Simulation summary

crystal & symmetry & method & remark & mixing energy relative to NdPt$_{2}$ and NdIr$_{2}$ in the Fd$\bar{3}$m structure [meV per atom] \\
\hline
Nd$_{2}$Ir$_{3}$Pt & R$\bar{3}$m & DFT-LDA & doubtful: it includes the strain energy of another functional's geometry & 9.031 \\